Calculated properties

UPdSn in P63/mmc; r²SCAN; E_f: -0.55 eV atom⁻¹
VPd₇ in No. 225; MACE-MPA-0 (machine-learned potential); E_f: -0.11 eV atom⁻¹
Ta₃W₄ in No. 139; HSE06; E_f: -0.11 eV atom⁻¹
ScTiCo2 in P4/mmm; PBEsol; E_f: -0.41 eV atom⁻¹
Mg₂AsBiO₆ in No. 146; PBEsol; E_f: -1.90 eV atom⁻¹
Ba4Sr3MgSn4 in Pm; WC (remark: doubtful: it includes the strain energy of another functional's geometry); E_f: -0.64 eV atom⁻¹
CaPb2 in R-3m; RPA@r2SCAN; E_f: -0.30 eV atom⁻¹
LaFePdSb2 in P4/nmm; r²SCAN; E_f: -0.59 eV atom⁻¹
Zr₂NiAu in No. 26; AM05 (remark: doubtful: it includes the strain energy of another functional's geometry); E_f: -0.46 eV atom⁻¹
SrY₂S₃ in No. 164, started as P-3m1 (form 2); PBEsol; E_f: -2.15 eV atom⁻¹
spinel CuRh₂S₄; PBEsol; E_f: -0.52 eV atom⁻¹
Si₆S₅ in No. 12; HSE06 (remark: doubtful: it includes the strain energy of another functional's geometry); E_f: 0.14 eV atom⁻¹